Relaxed structures from a DFT study of TiCp(OMe)3 adsorbed on bare Cu(111)

They can include metastable forms and reference structures, such as a clean host or a free molecule. Learned potentials proposed many of the starting structures, and made any amorphous part.

A slab (C8Cu64H14O3Ti), relaxed in r2SCAN+rVV10 with the first 32 atoms held:
90
Lattice="10.07 0 0 -5.035 8.7209 0 0 0 27" pbc="T T F"
Cu 0 1.454 5
Cu 2.518 1.454 5
Cu 5.035 1.454 5
Cu 7.553 1.454 5
Cu -1.259 3.634 5
Cu 1.259 3.634 5
Cu 3.776 3.634 5
Cu 6.294 3.634 5
Cu -2.518 5.814 5
Cu 0 5.814 5
Cu 2.518 5.814 5
Cu 5.035 5.814 5
Cu -3.776 7.994 5
Cu -1.259 7.994 5
Cu 1.259 7.994 5
Cu 3.776 7.994 5
Cu 1.259 0.727 7.056
Cu 3.776 0.727 7.056
Cu 6.294 0.727 7.056
Cu 8.811 0.727 7.056
Cu 0 2.907 7.056
Cu 2.518 2.907 7.056
Cu 5.035 2.907 7.056
Cu 7.553 2.907 7.056
Cu -1.259 5.087 7.056
Cu 1.259 5.087 7.056
Cu 3.776 5.087 7.056
Cu 6.294 5.087 7.056
Cu -2.518 7.267 7.056
Cu 0 7.267 7.056
Cu 2.518 7.267 7.056
Cu 5.035 7.267 7.056
Cu 2.496 0.015 9.127
Cu 4.984 0.009 9.115
Cu 7.517 0.02 9.079
Cu 10.038 0.018 9.084
Cu 1.221 2.203 9.087
Cu 3.736 2.204 9.089
Cu 6.263 2.197 9.073
Cu 8.776 2.202 9.078
Cu -0.035 4.385 9.087
Cu 2.478 4.384 9.095
Cu 4.994 4.384 9.089
Cu 7.518 4.4 9.115
Cu 1.219 6.558 9.087
Cu 3.737 6.563 9.087
Cu 6.269 6.552 9.126
Cu -1.315 6.573 9.172
Cu -0.047 1.483 11.11
Cu 2.46 1.508 11.115
Cu 4.995 1.505 11.082
Cu 7.515 1.475 11.104
Cu -1.285 3.64 11.095
Cu 6.229 3.639 11.079
Cu 1.215 3.66 11.136
Cu 3.721 3.665 11.135
Cu -0.018 5.823 11.116
Cu 2.472 5.839 11.137
Cu 4.956 5.838 11.113
Cu -3.836 8.029 11.118
Cu 1.242 8.014 11.093
Cu 3.729 8.02 11.117
Cu -2.587 5.817 11.262
Cu -1.294 8.048 11.266
H 0.33 0.148 13.433
O -2.652 5.569 13.379
O -1.072 8.172 13.387
H 5.86 0.244 13.545
H 7.449 3.511 13.488
H 4.53 1.395 13.813
H 5.886 4.268 13.878
C 4.867 0.367 13.993
C 6.973 4.363 13.988
H 0.619 6.337 14.322
Ti -2.302 7.136 14.329
H -0.295 4.825 14.381
C -4.296 8.485 14.36
H 4.773 6.51 14.54
H 2.16 1.364 14.96
H 7.243 4.356 15.049
C 0.017 5.694 14.976
C 5.457 7.24 14.952
H 4.93 0.179 15.07
C 1.702 0.409 15.171
O -1.103 6.387 15.499
H 0.639 5.351 15.808
C -3.847 7.114 16.13
C -3.055 8.283 16.265
H 6.25 6.26 16.789
H -2.325 8.456 17.041
